RhCuSiS$_{4}$ (space group No. 74) by DFT-LDA → calculated widest gap near the Fermi level 0.866 eV, calculated gap between filled and empty levels 0.866 eV